Computed values

Task: estimate the RPBE//rev-vdW-DF2 result for MoF6* → MoF5* + F* on Mo(110) with 7.1 × 10¹⁴ F atoms/cm² present beforehand (1.12 nm² surface supercell) (remark: the layer rearranges into a higher form than its reference, and a lower one may exist; it may split as it lands; no saddle, as the path falls straight to the products; further bonds break past the saddle).
Answer: proposed-path E_max relative to infinitely separated product adsorbates 1.73 eV